First-principles data

Y2GaSi2 (Immm); HSE (remark: without LO-TO splitting); highest zone-center phonon frequency 390 cm⁻¹